First-principles data

Q: What does r2SCAN+D3(BJ) give for C2H7N3S2 [P-1] (at 1 GPa)?
A: The electron effective mass is 1.53 m_e.

Q: What does TPSS give for MgB<sub>2</sub>GeO<sub>6</sub> [R-3] (+4.5% shear, axes [1-100] and [0001]) (remark: doubtful)?
A: The electron effective mass is 1.09 m_e.

Task: estimate the r²SCAN result for Ga<sub>2</sub>F<sub>3</sub> [C2/m] (at 16 GPa).
Answer: electron effective mass 0.44 m_e

Q: What does GGA-PBEsol give for N-diniobium pentoxide (-3.6% (001) biaxial strain, out-of-plane dimension fixed) (remark: doubtful: the cell isn't fully relaxed)?
A: The electron effective mass is 0.76 m_e.
As measured, Nb2O5 (α) has an electron mass of 4 m_e (oxygen-deficient, n-type, Seebeck effect).

Task: estimate the TASK result for chromous oxide [P4<sub>2</sub>/mmc] (remark: doubtful).
Answer: electron effective mass 1.02 m_e

Q: What does HSE give for In2S3 [Cc] (-4.5% uniaxial strain along [010])?
A: The electron effective mass is 0.24 m_e.

Q: What does OFR2 give for disilver selenide [Cmcm] (using the Ag<sub>2</sub>S cell parameters)?
A: The electron effective mass is 0.19 m_e.
In experiments on unstrained Ag2Se (P212121), the electron mass is 0.1 m_e (in equilibrium with selenium).

Task: estimate the DFT-LDA result for C5H4P2O3Se2 [P-1] (remark: doubtful).
Answer: electron effective mass 2.54 m_e

Task: estimate the GGA-PBEsol result for ordered In<sub>0.6</sub>Al<sub>0.4</sub>P [R3m] (-3% isotropic strain within the (11-20) plane).
Answer: electron effective mass 0.40 m_e

Task: estimate the r²SCAN result for P2-NaCoO2 [P63/mmc] (+3% shear strain between [1-100] and [0001]) (remark: doubtful).
Answer: electron effective mass 1.15 m_e

Q: What does TM give for 2H-tungsten(IV) telluride (at 2 GPa)?
A: The electron effective mass is 0.40 m_e.

Q: What does HISS give for C<sub>7</sub>H<sub>4</sub>Cl<sub>2</sub>O [P2<sub>1</sub>] (-3% isotropic strain within the (001) plane)?
A: The electron effective mass is 3.21 m_e.